Computed values

Calculations on a single Cu adatom on Ag(111) under 3% of biaxial compression with r²SCAN+rVV10 yield a distance to the nearest Ag atom (at the easiest hop's saddle) of 2.47 Å, a height above the clean surface's outermost atom (at the easiest hop's saddle) of 1.88 Å, a Bader charge (at the easiest hop's saddle) of 0.06 e and a magnitude of its Hirshfeld spin moment (at the easiest hop's saddle) of 0.00 μB.